Computed values

[r²SCAN ΔSCF on HSE06 geometries] SiO2 layer on the (110) surface of silicon, Si atom (bonded to 1 H at 1.60 Å, 1 O at 1.61 Å and 2 Si at 2.34 to 2.38 Å; bonded to the added H; 1.0 Å into the Si from the interface) at interstitial H (charge +1; 1.3 Å into the Si from the interface) in a stack (remark: atoms' shifts narrowly missed their lab check; one small model of the interface; a final state kept from drawing electrons into an empty level; the frozen core made Si's shifts 12% too large in test molecules): Si 2p core-level binding-energy shift ΔEB from the average peak position inside the pristine silicon = 2.10 eV
[ωB97M-V//ωB97X-D3(BJ) (ωB97X-V for some structures)] intermediate in the gas-phase ligand-exchange reaction MoCl4 + Al(C2H5)3 → Mo(C2H5)Cl3 + Al(C2H5)2Cl, 2S + 1 = 3, old and new bonds coexisting (remark: not checked against measurements): enthalpy relative to the separated reactants at 298 K = -109.3 kJ mol⁻¹
[r²SCAN on HSE06 geometries] A-La2O3, pair made of Al incorporated on the La sublattice and Y incorporated on the La sublattice, charge +1, spin 1/2, about C1 symmetry, nucleus: La with 7 O at 2.37 to 2.87 Å, 2.58 Å from the atom with the most spin (remark: a lower, rearranged state exists): site spin magnetisation (Voronoi-cell integration) = -0.006 electrons
[DD-RSH-CAM] 3R-MoS2, Pb incorporated on the Mo sublattice: highest stable charge state = 0.00 e, lowest thermodynamically stable charge state = -2 e
[optB88-vdW//rev-vdW-DF2] conversion of adsorbed MoOCl4 and adsorbed SiI3 into adsorbed MoOCl3 and adsorbed SiClI3 on Si-terminated Mo5Si3(110) (remark: this method puts whole depositions too far uphill; a bond is so stretched that an adsorbate may be little more than its pieces): ΔrE for separately adsorbed species = -0.90 eV
[optB88-vdW//rev-vdW-DF2] reaction Ir(EtCp)* → Ir(cyclo[C(CH2CH2)CHCHCHCH])* + H* on Ir(100) (remark: the same calculation in rev-vdW-DF2 missed its lab check): energy barrier for the surface reaction from the adsorbed initial state = 0.74 eV
[r²SCAN+rVV10] Q³ α-cristobalite SiO2(101) surface (4.9 SiOH nm⁻²), band of the skeletal bend at C bonded to O and Ru (mixed with the skeletal bend at Ru bonded to six C and O; the highest in wavenumber of 3 such; 2 modes per cell) at the reacting site after the step Ru(chd)(CO)3 → Ru(chd)(CO)2* + CO (chd = 1,3-cyclohexadiene), simulation cell of 1.6 nm² (remark: the product may have lower forms): relative contribution of the named vibration to the band = 38 %
[GGA-PBEsol] O-deficient t-Hf0.5Zr0.5O2 (P42/nmc) with 1.56% of O sites vacant and uncompensated, in-plane cell vectors of the polar phase's (111) plane scaled by 0% biaxial strain, own orientation of lowest energy, one special quasi-random Hf16Zr16O63 cell (remark: the same calculation in r2SCAN+rVV10 missed its lab check): total energy difference with respect to the Pca2_1 ferroelectric film = 49.7 meV per formula unit